Computed values

Formula, System, Theory, Remark, "min(apc, bpc, cpc) [angstrom]", Intermediate pseudocubic lattice parameter [angstrom], Longest pseudocubic lattice parameter [angstrom]
monoclinic (P21/c) HfO2 with Sc on 12.5% of the cation sites and compensating vacancies on 3.12% of the O sites, "clamped to the polar phase's (111) plane at +2% biaxial strain, in its own lowest orientation, one quasi-random Hf28Sc4O62 cell", r²SCAN, not checked against measurements, 4.963, 5.118, 5.306
Sn-doped monoclinic ZrO2 (P21/c) with 37.5% of cation sites substituted, "stress-free, one quasi-random Zr20Sn12O64 cell", LDA, not checked against measurements; the monoclinic phase is strongly distorted, 5.042, 5.110, 5.385
"beryllium-doped Hf0.5Zr0.5O2, antipolar orthorhombic phase (Pbca), 6.25% of cation sites doped, 3.12% of oxygen sites vacant as compensation", "stress-free, one quasi-random Hf15Zr15Be2O62 cell", r²SCAN+rVV10, not checked against measurements, 5.027, 5.083, 5.206
La-substituted m-phase ZrO2 (P21/c) with a La cation fraction of 12.5% and a compensating O-vacancy fraction of 3.12%, "clamped to the polar phase's (111) plane at +2% biaxial strain, in its own lowest orientation, one quasi-random Zr28La4O62 cell", r²SCAN, not checked against measurements, 5.097, 5.226, 5.392
"(In, Ta) co-doped monoclinic HfO2 (P21/c) with 6.25% In and 6.25% Ta on the cation sites", "stress-free, one quasi-random Hf28In2Ta2O64 cell", HSE, not checked against measurements, 5.124, 5.167, 5.304
polar orthorhombic (Pca21) HfO2, "clamped to the polar phase's (101) plane at +2% biaxial strain, in its own lowest orientation", r²SCAN+rVV10, not checked against measurements, 5.053, 5.119, 5.242
non-polar orthorhombic Hf0.5Zr0.5O2 (space group Pbcn) doped with 3.12 cat.% Mn and charge-balanced by oxygen vacancies on 1.56% of oxygen sites, "stress-free, one quasi-random Zr16Hf15MnO63 cell", r²SCAN, not checked against measurements, 4.952, 5.231, 5.718
Er-doped tetragonal (P42/nmc) HfO2 with Er on 6.25% of cation sites and compensating vacancies on 1.56% of O sites, "clamped to the polar phase's (111) plane at +2% biaxial strain, in its own lowest orientation, one quasi-random Hf30Er2O63 cell", r²SCAN+rVV10, "not checked against measurements; the tetragonal cell is distorted, and is tetragonal only on average", 5.090, 5.103, 5.201
La-doped tetragonal (P42/nmc) Hf0.5Zr0.5O2 with La on 6.25% of cation sites and compensating vacancies on 1.56% of O sites, "clamped to the polar phase's (111) plane at 0% biaxial strain, in its own lowest orientation, one quasi-random Hf15Zr15La2O63 cell", LDA, "not checked against measurements; the tetragonal cell is distorted, and is tetragonal only on average", 5.062, 5.070, 5.150
"lanthanum-substituted tetragonal ZrO2 (P42/nmc) with a cation doping level of 6.25%, a compensating vacancy concentration of 1.56% of O sites and sequential dopant filling of adjacent cation layers parallel to (010) of the ferroelectric phase", "stress-free, Zr30La2O63 cell", GGA-PBEsol, not checked against measurements, 5.112, 5.116, 5.180
Be-substituted m-phase ZrO2 (P21/c) with a Be cation fraction of 3.12% and a compensating O-vacancy fraction of 1.56%, "clamped to the polar phase's (001) plane at 0% biaxial strain, in its own lowest orientation, one quasi-random Zr31BeO63 cell", GGA-PBEsol, not checked against measurements, 5.069, 5.253, 5.282
"aluminum-substituted tetragonal ZrO2 (P42/nmc) with a cation doping level of 12.5%, a compensating vacancy concentration of 3.12% of O sites and sequential dopant filling of adjacent cation layers parallel to (010) of the ferroelectric phase", "stress-free, Zr28Al4O62 cell", LDA, not checked against measurements, 4.983, 5.027, 5.074
"silicon-doped HfO2, antipolar orthorhombic phase (Pbca), dopant concentration 6.25% of cation sites", "clamped to the polar phase's (111) plane at -3% biaxial strain, in its own lowest orientation, one quasi-random Hf30Si2O64 cell", GGA-PBEsol, not checked against measurements, 4.933, 4.990, 5.151
"(Y, F)-codoped HfO2 in the antipolar Pbca structure (12.5% cation and 6.25% anion substitution, respectively)", "stress-free, one quasi-random Hf28Y4O60F4 cell", r²SCAN, not checked against measurements, 5.061, 5.120, 5.259
"magnesium-doped HfO2, antipolar orthorhombic phase (Pbca), 3.12% of cation sites doped, 1.56% of oxygen sites vacant as compensation", "clamped to the polar phase's (111) plane at -3% biaxial strain, in its own lowest orientation, one quasi-random Hf31MgO63 cell", LDA, not checked against measurements, 4.904, 4.965, 5.113
monoclinic (P21/c) ZrO2 with Al on 3.12% and Ga on 3.12% of cation sites and compensating vacancies on 1.56% of O sites, "stress-free, one quasi-random Zr30AlGaO63 cell", LDA, not checked against measurements, 5.084, 5.139, 5.249